{"formula": "La2Pd2Sn", "case": "(100) film, about 12 Å thick (on the ordered crystal's own axes)", "xc": "v2-sregTM", "density of states within about 0.2 eV of the Fermi level [states/eV per atom]": 0.555}
{"formula": "Y4IrAg3", "sg": "P4/mmm", "case": "(110) surface, 9.9 Å film", "xc": "DFT-PBEsol", "work function [eV]": 3.35}
{"formula": "VPd6Cu5", "sg": "Cmmm", "case": "(010) surface, 17.5 Å film", "xc": "DFT-r2SCAN", "work function [eV]": 4.64}
{"formula": "Ba6S5Te", "sg": "C2/m", "case": "neutral H interstitial, 36-atom cell, from the pure elements", "xc": "r2SCAN+D3(BJ)", "formation energy [eV]": 1.59}
{"formula": "(001) rock salt chromium nitride surface", "sg": "Fm3̄m", "case": "d_slab = 6.1 Å", "xc": "DFT (LDA)", "remark": "not the ground state; doubtful: it includes the strain energy of another functional's geometry", "surface energy [J/m2]": 1.20}
{"formula": "HfZrNb2N4", "sg": "P3m1", "case": "Bi substituting for Nb (site 1 of 2), 1 in 8", "xc": "r2SCAN+SOC", "density of states within about 0.4 eV of the Fermi level [states/eV per atom]": 0.253}
{"formula": "CoC₄N₂H₄Cl₂", "case": "freestanding sheet", "xc": "DFT-HSE06", "electron affinity [eV]": 3.61}
{"formula": "YCo₂Zn", "sg": "R3m", "case": "neutral Zn on the Co site (Zn_{Co}) (site 1 of 2), 32-site supercell", "xc": "DFT-r2SCAN", "mean outward shift of the defect site's first shell of neighbours [Å]": 0.025, "largest shift of a host atom [Å]": 0.093}
{"formula": "Na₂AgPbCl₆", "sg": "R3", "case": "neutral Ag on the Na site (Ag_{Na}) (site 2 of 2), 30-site supercell", "xc": "BEEF-vdW", "density of states within about 0.4 eV of the Fermi level [states/eV per atom]": 0.374}
{"formula": "InGa₅Bi₆", "sg": "C2/m", "xc": "MACE-MPA-0 (machine-learned potential)", "remark": "doubtful", "energy of mixing from InBi and GaBi in the P4/mmm structure [meV/atom]": 4.676}
{"formula": "MgAg₂SiS₄", "sg": "Fmm2", "xc": "mBJ", "onset of strong absorption (10 per μm) [eV]": 4.065, "reflectance at 589 nm [%]": 14.80, "refractive index at 589 nm": 2.250, "extinction coefficient at 589 nm": 0.000, "refractive index at 193 nm": 2.438, "extinction coefficient at 193 nm": 1.075}
{"formula": "(001) Pt₂Pd₂Ni₅ surface", "sg": "C2/m", "case": "d_slab = 11.0 Å", "xc": "HISS", "remark": "doubtful: the run may have ended in a false, metastable or unconverged electronic or spin state", "net magnetic moment [μB/atom]": 0.73}
{"formula": "Hf₂VC₃", "sg": "I4/mmm", "case": "B at the C position (B_{C}) (next to 2 Hf and 4 V), substituted fraction x = 1/15", "xc": "PET-OMat-S (machine-learned potential)", "substitution energy [eV]": 0.26}
{"formula": "InBN₂", "sg": "I4̄2d", "case": "Si at the N position (Si_{N}), substituted fraction x = 1/16", "xc": "DFT-r2SCAN", "lattice constant a [Å]": 4.551, "lattice constant c [Å]": 7.852, "mean distance from the doped site to its 2 nearest neighbours [Å]": 1.966, "change in volume per atom [%]": 5.329}
{"formula": "CsThS₂F", "sg": "P2₁/m", "xc": "DFT-r2SCAN", "formation energy [eV/atom]": -2.65}
{"formula": "TiV₄W", "sg": "F4̄3m", "case": "Ta at the vanadium position (Ta_{V}), substituted fraction x = 1/16", "xc": "DFT-r2SCAN", "substitution energy [eV]": 0.49}
{"formula": "Y3FeAg", "case": "(010) film, about 8 Å thick (on the ordered crystal's own axes)", "xc": "DFT-HSE06", "density of states within about 0.2 eV of the Fermi level [states/eV per atom]": 0.735}
{"formula": "Mg₂Cd₄Hg₂AsTe₇", "sg": "P1", "case": "near configuration", "xc": "DFT-HSE06", "remark": "doubtful: it includes the strain energy of another functional's geometry", "interaction energy of the pair (negative for attraction) [eV]": -0.110}
{"formula": "HfCu₈In₃", "sg": "P1", "case": "neutral Cu on the In site (Cu_{In}) (next to 12 Cu and 4 In), 36-atom simulation cell, with respect to the elemental phases", "xc": "PET-OMAD-S (machine-learned potential)", "formation energy [eV]": 0.39}
{"formula": "(112̄0) potassium chromite surface", "sg": "P6₃/mmc", "case": "d_slab = 7.6 Å", "xc": "DFT-HSE06", "remark": "not the ground state", "mean distance to the nearest neighbour [Å]": 2.086, "distance between the film's outermost nuclei [Å]": 7.655, "shortest distance between two atoms [Å]": 1.873}
{"formula": "SrPtH4", "sg": "Immm", "case": "Ag substituting for Pt, 1 in 6", "xc": "DFT (LDA)", "calculated widest gap near the Fermi level [eV]": 1.362, "calculated gap between filled and empty levels [eV]": 0.000}
{"formula": "Sr₂SnI₆", "sg": "R3̄m", "case": "neutral interstitial H atom (Hᵢ), 36-site supercell", "xc": "r2SCAN+rVV10", "net spin moment of the cell [μB]": 1, "largest spin moment on one atom [μB]": 0.472}
{"formula": "(100) MgFe₄Sn₆ surface", "sg": "I4̄2m", "case": "d_slab = 9.8 Å", "xc": "optB88-vdW", "work function [eV]": 4.15}
{"formula": "ZrTeSe₄", "sg": "C2/m", "case": "freestanding sheet, number of layers: 1", "xc": "r2SCAN+D3(BJ)", "cleavage energy [J/m2]": 0.33}